crystal & space group & theory & result \\
\hline
PbMgOsO₆ & P312 & DFT (r2SCAN) & worst-axis ρ0λ 152 ×10⁻¹⁶ Ω m² \\
Ir₅CuGa₄ & P4/mmm & DFT (r2SCAN) & worst-axis ρ0λ 25.2 ×10⁻¹⁶ Ω m² \\
ThMgGe₂ & I4/mmm & DFT (r2SCAN) & worst-axis ρ0λ 310 ×10⁻¹⁶ Ω m² \\
CaPdAl & Imma & DFT (r2SCAN) & worst-axis ρ0λ 20.8 ×10⁻¹⁶ Ω m² \\
LaScZn₂ & P4/mmm & DFT (r2SCAN) & worst-axis ρ0λ 23.5 ×10⁻¹⁶ Ω m²; spin polarisation of the current -36 % \\
Pd₂Pt₃Zn₃ & Immm & DFT (r2SCAN) & worst-axis ρ0λ 22.4 ×10⁻¹⁶ Ω m² \\
NbCoPt2 & Pmmn & DFT (r2SCAN) & worst-axis ρ0λ 23.7 ×10⁻¹⁶ Ω m² \\
Au₇ZnAl₂ & I4/mmm & DFT (r2SCAN) & worst-axis ρ0λ 12.4 ×10⁻¹⁶ Ω m² \\
Sc₄RhPt₂ & R3̄m & DFT (r2SCAN) & worst-axis ρ0λ 21.1 ×10⁻¹⁶ Ω m² \\
Fe₂Rh₃Pt₄ & C2/m & DFT (r2SCAN) & worst-axis ρ0λ 20.1 ×10⁻¹⁶ Ω m² \\
Fe6Ni5Pt & Cmmm & DFT (r2SCAN) & worst-axis ρ0λ 9.62 ×10⁻¹⁶ Ω m²; spin polarisation of the current 45 % \\
RhCuGa₄ & I4₁/amd & DFT (r2SCAN) & worst-axis ρ0λ 10.2 ×10⁻¹⁶ Ω m² \\
MnCo₃ & I4/mmm & DFT (r2SCAN) & worst-axis ρ0λ 12.5 ×10⁻¹⁶ Ω m²; spin polarisation of the current 72 % \\
Ti4SbAsN2 & P-6m2 & DFT (r2SCAN) & worst-axis ρ0λ 16.4 ×10⁻¹⁶ Ω m² \\
YSc₂Au₄Zn & R3̄m & DFT (r2SCAN) & worst-axis ρ0λ 23.3 ×10⁻¹⁶ Ω m² \\
Ca₆MgNi & R3̄m & DFT (r2SCAN) & worst-axis ρ0λ 28.3 ×10⁻¹⁶ Ω m² \\
Ta₂MnB₂ & P4/mbm & DFT (r2SCAN) & worst-axis ρ0λ 23.0 ×10⁻¹⁶ Ω m² \\
RuIrZn & I4mm & DFT (r2SCAN) & worst-axis ρ0λ 14.8 ×10⁻¹⁶ Ω m² \\
Y₂Mg₂Ag & I4/mmm & DFT (r2SCAN) & worst-axis ρ0λ 26.0 ×10⁻¹⁶ Ω m² \\
SrAu₂Al₂ & I4/mmm & DFT (r2SCAN) & worst-axis ρ0λ 20.4 ×10⁻¹⁶ Ω m² \\
Zr₂Cu₅Zn₁₂ & R3̄m & DFT (r2SCAN) & worst-axis ρ0λ 21.9 ×10⁻¹⁶ Ω m² \\
La6InGe2S14 & P3 & DFT (r2SCAN) & worst-axis ρ0λ 511 ×10⁻¹⁶ Ω m² \\
Ti₂Nb₃Mo₄ & P3̄m1 & DFT (r2SCAN) & worst-axis ρ0λ 9.46 ×10⁻¹⁶ Ω m² \\
Sc₄SiTe & C2/c & DFT (r2SCAN) & worst-axis ρ0λ 79.9 ×10⁻¹⁶ Ω m² \\